DFT results

When an O atom (in CHO2; bonded to C, and to Y of the surface) of reacted HCOOH (split into CHO2 (on Y) and H (on O)) on (111) facet of Y$_{2}$O$_{3}$ in the bixbyite structure, hydroxylated to 3.1 bridging OH per nm² (areal coverage of 0.52 per square nanometer) is calculated with HSE06 ΔSCF on r²SCAN+rVV10 geometries (remark: not checked against measurements; other products may be lower), the core-level O 1s binding-energy shift (relative to O bonded to C in gaseous HCOOH) is -2.63 eV. When an O atom (neighbours Zn at 1.96 Å (which has 4 O), Zn at 2.01 Å (4 O), Zn at 2.02 Å (4 O), In at 2.13 Å (5 O)) in indium zinc oxide (amorphous, 1 In per 2 Zn) (quenched sample no. 6, free of defects) is calculated with HSE06 ΔSCF on r²SCAN geometries (remark: not checked against measurements; a learned potential made the glass), the core-level O 1s binding-energy shift (relative to its element's mean in the defect-free film) is 0.33 eV. We ran HSE06 ΔSCF on an O atom (bonded to 1 H at 0.96 Å, 1 Zn at 1.92 Å and 1 In at 2.19 Å; bonded to the added H; 5.9 Å into the amorphous InGaZn4O7 from the interface) at Sn on Zn's site with added H (charge +1; 6.2 Å into the amorphous InGaZn4O7 from the interface) in a stack of amorphous Al2O3 on amorphous InGaZn4O7 (remark: atoms' shifts narrowly missed their lab check; one small model of the interface; includes a wider rearrangement of the stack) and found that its core-level O 1s binding-energy shift (relative to the same atom without the defect) is 2.16 eV. When an O atom (bonded to 1 Si at 1.60 Å and 1 Ga at 1.80 Å with an angle of 118°; 5.2 Å from the defect's centre; 1.1 Å into the amorphous SiO2 from the interface at the Ga face (0001) of GaN) at an O vacancy with added H (charge -1; 0.9 Å into the amorphous SiO2 from the interface at the Ga face (0001) of GaN) in a stack of SiO$_{2}$/GaN (polar faces) is calculated with HSE06 ΔSCF (remark: atoms' shifts narrowly missed their lab check; one small model of the interface; atoms move off their sites), the core-level O 1s binding-energy shift (relative to the same atom without the defect) is -0.35 eV. We ran PBEsol ΔSCF on HSE06+D3(BJ) geometries on an O atom (bonded to 2 Hf at 1.91 to 1.97 Å with an angle of 122°; 2.3 Å from the defect's centre; 1.2 Å into the amorphous HfO2 from the interface) at an O vacancy (charge +2; 3.1 Å into the amorphous HfO2 from the interface) in a stack of a-HfO$_{2}$/1L-MoS$_{2}$ heterostructure (remark: atoms' shifts narrowly missed their lab check; one small model of the interface) and found that its core-level O 1s binding-energy shift (relative to the same atom without the defect) is 0.89 eV, its initial-state part of the O 1s shift (relative to the same atom without the defect) is 0.81 eV and its final-state (screening) part of the O 1s shift (relative to the same atom without the defect) is 0.08 eV. When an O atom (bonded to 1 Ga at 1.74 Å and 1 Zn at 1.81 Å with an angle of 123°; 4.0 Å from the defect's centre; 0.8 Å into the amorphous InGa3Zn2O8 from the interface) at N on O's site with added H (charge +6; 1.6 Å into the amorphous InGa3Zn2O8 from the interface) in a stack of a-Al$_{2}$O$_{3}$/a-InGa$_{3}$Zn$_{2}$O$_{8}$ stack is calculated with HSE06 ΔSCF (remark: atoms' shifts narrowly missed their lab check; one small model of the interface; includes a wider rearrangement of the stack; an unsure alignment), the core-level O 1s binding-energy shift (relative to the same atom without the defect) is 0.16 eV. We ran HSE06 ΔSCF on r²SCAN geometries on an O atom (neighbours Zn at 1.98 Å (which has 4 O), Zn at 1.98 Å (3 O), Zn at 2.08 Å (6 O), In at 2.23 Å (6 O); 2.5 Å from the defect) at an O vacancy holding one H (charge -1; as H on metal; the missing O was bonded to 1 In and 3 Zn; nearest metals Zn at 2.2 Å, Zn at 2.2 Å, Zn at 2.2 Å, In at 2.3 Å and Zn at 2.7 Å) in indium zinc oxide (amorphous, 1 In per 1 Zn) (remark: not checked against measurements; a learned potential made the glass; it may ionize in a larger cell; metals trap two of the electrons, and in HSE06 such forms are almost never as stable as charge +1; without the cell's charged background, about 0.2 eV higher per unit of positive charge) and found that its core-level O 1s binding-energy shift (relative to its element's mean in the defect-free film) is -0.07 eV. We ran r²SCAN ΔSCF on an O atom (neighbours Ga at 1.90 Å (which has 5 O), In at 2.12 Å (5 O), In at 2.18 Å (6 O)) in indium gallium oxide (amorphous, 3 In per 1 Ga) (quenched sample no. 8, free of defects) (remark: not checked against measurements; a learned potential made the glass) and found that its core-level O 1s binding-energy shift (relative to its element's mean in the defect-free film) is -0.14 eV. When an O atom (bonded to C and Ti; accepting an H bond from N; one of 4 alike) of intact adsorbed Ti(OiPr)4 on β-Si$_{3}$N$_{4}$(0001) surface with 6.0 NH$_{2}$ and 6.0 NH groups per nm² (areal coverage of 0.67 per square nanometer) is calculated with PBEsol ΔSCF on r²SCAN+rVV10 geometries (remark: not checked against measurements), the core-level O 1s binding-energy shift (relative to O bonded to C and Ti in gaseous Ti(OiPr)4) is -1.48 eV. When a substitutional fluorine impurity at the oxygen site complexed with an interstitial hydrogen atom in tetragonal ZrSiO$_{4}$ (I4$_{1}$/amd) (charge 0, atom: O with 1 Si at 1.65 Å and 2 Zr at 2.11 to 2.17 Å, 2.2 Å from the defect) is calculated with r²SCAN ΔSCF (remark: such values missed their lab check), the core-level O 1s binding-energy shift (relative to the perfect crystal) is -0.49 eV, the initial-state part of the O 1s shift (relative to the perfect crystal) is -0.38 eV and the final-state (screening) part of the O 1s shift (relative to the perfect crystal) is -0.11 eV. We ran r²SCAN ΔSCF on an O atom (neighbours Ga at 1.94 Å (which has 5 O), In at 2.04 Å (6 O), In at 2.09 Å (5 O); 2.55 Å from the defect) at interstitial H (charge -1; as H on metal; nearest metals In at 1.8 Å, In at 1.9 Å, In at 2.8 Å, Ga at 3.1 Å and In at 3.5 Å) in amorphous InGaZnO_x (In/Ga/Zn molar ratio 5/1/6) (remark: not checked against measurements; a learned potential made the glass; usually not the lowest form at this charge; includes a lasting rearrangement of the glass; without the cell's charged background, about 0.2 eV higher per unit of positive charge) and found that its core-level O 1s binding-energy shift (relative to its element's mean in the defect-free film) is -0.77 eV. We ran PBEsol ΔSCF on r²SCAN geometries on a substitutional niobium impurity at the zirconium site complexed with a substitutional strontium impurity at the zirconium site in baddeleyite (ZrO$_{2}$) (charge -1, atom: O with 1 Nb at 1.84 Å, 1 Zr at 2.18 Å and 1 Sr at 2.35 Å, 1.8 Å from the defect) (remark: such values missed their lab check) and found that its core-level O 1s binding-energy shift (relative to the same site in the perfect crystal) is -0.08 eV and its core-level O 1s binding-energy shift (relative to the mean over O's sites in the perfect crystal) is -0.30 eV. When an O atom (bonded to 3 Si at 1.77 to 1.78 Å; 2.0 Å from the defect's centre; 5.9 Å into the amorphous SiO2 from the interface) at an O vacancy (charge +2; 5.7 Å into the amorphous SiO2 from the interface) in a stack of a-SiO$_{2}$-coated a-InGaZnO$_{4}$ (model structure 2) is calculated with PBEsol ΔSCF on HSE06 geometries (remark: atoms' shifts narrowly missed their lab check; one small model of the interface; atoms move off their sites), the core-level O 1s binding-energy shift (relative to the same atom without the defect) is 3.41 eV, the initial-state part of the O 1s shift (relative to the same atom without the defect) is 3.79 eV and the final-state (screening) part of the O 1s shift (relative to the same atom without the defect) is -0.38 eV. When an O atom (neighbours Ga at 1.97 Å (which has 4 O), Zn at 1.97 Å (4 O), Zn at 2.10 Å (4 O), Zn at 2.11 Å (4 O); 3.89 Å from the defect) at an O vacancy (charge 0; the missing O was bonded to 3 Ga; nearest metals Ga at 1.6 Å, Ga at 1.7 Å, Zn at 3.4 Å, Zn at 3.4 Å and Ga at 3.5 Å) in gallium zinc oxide (amorphous, 2 Ga per 1 Zn) is calculated with HSE06 ΔSCF on r²SCAN geometries (remark: not checked against measurements; a learned potential made the glass; includes a lasting rearrangement of the glass), the core-level O 1s binding-energy shift (relative to its element's mean in the defect-free film) is 0.35 eV. When an O atom (bonded to 1 H at 1.00 Å, 2 In at 2.18 to 2.30 Å and 1 Al at 2.23 Å; bonded to the added H and Al; 6.7 Å into the amorphous In3GaZn2O8 from the interface) at Al on In's site with added H (charge +1; 6.9 Å into the amorphous In3GaZn2O8 from the interface) in a stack of a-Al$_{2}$O$_{3}$/a-In$_{3}$GaZn$_{2}$O$_{8}$ stack is calculated with r²SCAN ΔSCF on HSE06 geometries (remark: atoms' shifts narrowly missed their lab check; one small model of the interface), the core-level O 1s binding-energy shift (relative to the mean line inside the amorphous In3GaZn2O8 without the defect) is 1.56 eV. When an O atom (bonded to 2 Hf at 2.12 to 2.20 Å and 2 Zr at 2.15 to 2.21 Å; 2.4 Å from the defect's centre; 5.2 Å into the orthorhombic Hf0.5Zr0.5O2 from the interface) at an O vacancy (charge -2; 5.9 Å into the orthorhombic Hf0.5Zr0.5O2 from the interface) in a stack of orthorhombic-phase (100) Hf$_{0.5}$Zr$_{0.5}$O$_{2}$ on top of a-SiO$_{2}$ is calculated with HSE06 ΔSCF (remark: atoms' shifts narrowly missed their lab check; one small model of the interface; the alloy is an ordered stand-in), the core-level O 1s binding-energy shift (relative to the same atom without the defect) is -0.28 eV. We ran HSE06 ΔSCF on an O atom (bonded to 2 Al at 1.77 to 1.79 Å and 1 In at 2.01 Å; bonded to the added In; 0.7 Å into the amorphous Al2O3 from the interface) at In on Al's site (charge 0; 1.4 Å into the amorphous Al2O3 from the interface) in a stack of a-Al$_{2}$O$_{3}$/a-InGaZnO$_{4}$ stack (remark: atoms' shifts narrowly missed their lab check; one small model of the interface; includes a wider rearrangement of the stack; atoms move off their sites) and found that its core-level O 1s binding-energy shift (relative to the same atom without the defect) is -0.16 eV. We ran LAK ΔSCF on r²SCAN geometries on an O atom (of a hydroxyl; neighbours Ga at 1.92 Å (which has 3 O), Zn at 2.09 Å (4 O), Zn at 2.11 Å (4 O); H at 0.984 Å; 0.98 Å from the defect) at an O vacancy holding two H (charge +2; as one H on metal and a hydroxyl; the missing O was bonded to 1 Ga and 3 Zn; nearest metals Ga at 1.6 Å, Zn at 2.1 Å, Zn at 2.1 Å, Zn at 2.6 Å and In at 3.4 Å) in amorphous InGaZnO_x (In/Ga/Zn molar ratio 1/3/6) (remark: a learned potential made the glass; without the cell's charged background, about 0.2 eV higher per unit of positive charge) and found that its core-level O 1s binding-energy shift (relative to its element's mean in the defect-free film) is 2.22 eV. When an O atom (bonded to 2 Si at 1.61 to 1.65 Å with an angle of 153°; 3.5 Å from the defect's centre; 0.4 Å into the amorphous SiO2 from the interface) at a Si dangling bond (backed by three Si) (charge 0; spin moment 1 μB; 0.8 Å into the Si from the interface) in a stack of SiO2 on Si(001) is calculated with HSE06 ΔSCF (remark: atoms' shifts narrowly missed their lab check; one small model of the interface; the mean of any spin-split line), the core-level O 1s binding-energy shift (relative to the mean line inside the amorphous SiO2 without the defect) is -1.03 eV. When a substitutional silicon impurity at the lanthanum site complexed with an oxygen interstitial in hexagonal La$_{2}$O$_{3}$ (P$\bar{3}$m1) (charge -1, on the O site with 4 La at 2.37 to 2.45 Å, atom: O with 1 Si at 1.63 Å and 3 La at 2.49 to 2.62 Å, part of the defect) is calculated with PBEsol ΔSCF on r²SCAN geometries (remark: such values missed their lab check), the core-level O 1s binding-energy shift (relative to the mean over O's sites in the perfect crystal) is 0.31 eV. We ran HSE06 ΔSCF on r²SCAN geometries on an O atom (neighbours Ga at 1.89 Å (which has 4 O), Zn at 1.92 Å (3 O), Zn at 2.15 Å (4 O), Zn at 2.25 Å (5 O)) in gallium zinc oxide (amorphous, 1 Ga per 5 Zn) (quenched sample no. 3, free of defects) (remark: not checked against measurements; a learned potential made the glass) and found that its core-level O 1s binding-energy shift (relative to its element's mean in the defect-free film) is 0.62 eV. When an O atom (neighbours Ga at 1.94 Å (which has 5 O), In at 2.20 Å (6 O), In at 2.22 Å (5 O), In at 2.46 Å (5 O); 1.55 Å from the defect) at an O vacancy (charge 0; the missing O was bonded to 2 In and 1 Ga; nearest metals Ga at 1.6 Å, In at 1.7 Å, In at 2.7 Å, In at 2.9 Å and Ga at 3.4 Å) in amorphous In-Ga oxide (In:Ga = 1:2) is calculated with LAK ΔSCF on r²SCAN geometries (remark: not checked against measurements; a learned potential made the glass), the core-level O 1s binding-energy shift (relative to its element's mean in the defect-free film) is -0.52 eV. We ran r²SCAN ΔSCF on an O atom (neighbours In at 2.16 Å (which has 6 O), In at 2.16 Å (6 O), In at 2.18 Å (6 O), In at 2.19 Å (5 O); 3.65 Å from the defect) at an O vacancy (charge +2; the missing O was bonded to 2 In and 1 Ga; nearest metals Ga at 2.1 Å, In at 2.4 Å, In at 2.4 Å, Zn at 2.9 Å and In at 3.5 Å) in amorphous InGaZnO_x (In/Ga/Zn molar ratio 10/1/1) (remark: not checked against measurements; a learned potential made the glass; without the cell's charged background, about 0.2 eV higher per unit of positive charge) and found that its core-level O 1s binding-energy shift (relative to its element's mean in the defect-free film) is -0.21 eV. We ran HSE06 ΔSCF on r²SCAN+rVV10 geometries on an O atom (bonded to H and C; donating an H bond to O) of intact adsorbed acetylacetone (enol) on symmetrically dimerized bare diamond(100)(2×1) surface (areal coverage of 0.99 per square nanometer) (remark: not checked against measurements; at best metastable, as a reacted form is lower) and found that its core-level O 1s binding-energy shift (relative to O bonded to H and C in gaseous Hacac) is -1.28 eV.